Simulation summary

clean GaN(10-10), surface N atom (bonded to 3 Ga, and to Mo of the adsorbate; 0.1 Å above the adsorbate-free surface's top heavy atom; one of 2 alike) beside the adsorbed product of the step MoO2Cl2 → MoO2Cl* + Cl*, θ = 1.01 nm⁻²; r²SCAN on r²SCAN+rVV10 geometries (remark: the product may have lower forms); N Bader charge (ground state): -1.54 e; Bader atomic charge q(N) in the core-hole final state, hole charge counted: -1.32 e; initial-state N 1s CLS range over like atoms (max − min): 0.19 eV
bare a-InGaZnO4, N atom (bonded to 2 C and In, and to Zn of the surface) of intact adsorbed In(NMe2)3, θ = 0.86 nm⁻²; r²SCAN on r²SCAN+rVV10 geometries (remark: one small patch, and a learned potential made the glass); N Bader charge (ground state): -1.22 e; Bader atomic charge q(N) in the core-hole final state, hole charge counted: -1.19 e; ΔN_Bader of the adsorbate (core-hole state minus ground state, overestimates charge transfer): 0.28
amorphous Si3N4 surface with 4.3 NH2 and 4.3 NH groups per nm², surface N atom (bonded to 2 Si; accepting an H bond from N; 1.8 Å below the adsorbate-free surface's top heavy atom) beside intact adsorbed BuNH2, θ = 0.86 nm⁻²; r²SCAN on r²SCAN+rVV10 geometries (remark: one small patch, and a learned potential made the glass; the surface is metastable, as it has a lower form; a bond of the surface opens); N Bader charge (ground state): -2.21 e; Bader atomic charge q(N) in the core-hole final state, hole charge counted: -1.64 e
(10-10) surface of AlN with one NH2 group bound to each outermost aluminum atom and one hydrogen atom to each outermost nitrogen atom, surface N atom (bonded to 3 Al, and to Al of the adsorbate; 1.8 Å below the adsorbate-free surface's top heavy atom) beside the adsorbed product of the step N-H* + AlBr3 → N-AlBr2* + HBr, θ = 1.08 nm⁻²; r²SCAN on r²SCAN+rVV10 geometries (remark: the product may have lower forms); N Bader charge (ground state): -2.39 e; Bader atomic charge q(N) in the core-hole final state, hole charge counted: -1.76 e
pristine Ru(0001), N atom (in CH3N; bonded to C, and to 3 Ru of the surface) of the adsorbed product of the step NMe2* → NMe* + CH3* (earlier: NMe2 is adsorbed alone), θ = 0.99 nm⁻²; r²SCAN on r²SCAN+rVV10 geometries (remark: the product may have lower forms); N Bader charge (ground state): -1.02 e; Bader atomic charge q(N) in the core-hole final state, hole charge counted: -1.07 e; ΔN_Bader of the adsorbate (core-hole state minus ground state, overestimates charge transfer): 0.92
hydroxylated (-111) face of monoclinic-phase ZrO2 bearing 4.5 bridging OH groups per square nanometer, N atom (in C7H12NOZr; bonded to 2 C and Zr, and to Zr of the surface) of the adsorbed product of the step O-Zr(C5H5)(NMe2)2* + H2O → O-Zr(C5H5)(NMe2)(OH)* + HNMe2 (earlier: ZrCp(NMe2)3 binds at O-H and loses NMe2 as HNMe2), θ = 0.75 nm⁻²; r²SCAN on r²SCAN+rVV10 geometries (remark: the product may have lower forms); N Bader charge (ground state): -1.31 e; Bader atomic charge q(N) in the core-hole final state, hole charge counted: -1.22 e; ΔN_Bader of the adsorbate (core-hole state minus ground state, overestimates charge transfer): 0.22
pristine Mo(110), N atom (in C2H6N; bonded to 2 C, and to 2 Mo of the surface) of reacted Ta(NMe2)5 (split into C8H24N4Ta (on Mo) and C2H6N (on Mo)), θ = 0.89 nm⁻²; r²SCAN on r²SCAN+rVV10 geometries (remark: other products may be lower); N Bader charge (ground state): -1.22 e; Bader atomic charge q(N) in the core-hole final state, hole charge counted: -1.20 e; ΔN_Bader of the adsorbate (core-hole state minus ground state, overestimates charge transfer): 0.65
amorphous HfO2 with 6.7 OH groups/nm², N atom (bonded to 2 C and Si, and to Hf of the surface) of intact adsorbed trimethyl(pyrrolidino)silane, θ = 0.84 nm⁻²; r²SCAN on r²SCAN+rVV10 geometries (remark: one small patch, and a learned potential made the glass); N Bader charge (ground state): -1.47 e; Bader atomic charge q(N) in the core-hole final state, hole charge counted: -1.30 e; ΔN_Bader of the adsorbate (core-hole state minus ground state, overestimates charge transfer): 0.13
surface of dried amorphous SiO2, with exposed Si atoms under strain and 1.4 free OH per square nanometre, N atom (bonded to H and 2 C, and to Si of the surface) of intact adsorbed HNMe2, θ = 0.69 nm⁻²; r²SCAN on r²SCAN+rVV10 geometries (remark: one small patch, and a learned potential made the glass; the surface is metastable, as it has a lower form); N Bader charge (ground state): -1.33 e; Bader atomic charge q(N) in the core-hole final state, hole charge counted: -1.26 e; ΔN_Bader of the adsorbate (core-hole state minus ground state, overestimates charge transfer): 0.15
bare RuAl(110), N atom (in C11H22HfN3; bonded to 2 C and Hf, and to Ru of the surface) of reacted HfCp(NMe2)3 (split into C11H22HfN3 (on Al and Ru) and H (on Ru)), coverage 1.00 per nm²; r²SCAN on r²SCAN+rVV10 geometries (remark: other products may be lower); N Bader charge (ground state): -1.22 e; Bader atomic charge q(N) in the core-hole final state, hole charge counted: -1.19 e; ΔN_Bader of the adsorbate (core-hole state minus ground state, overestimates charge transfer): 0.63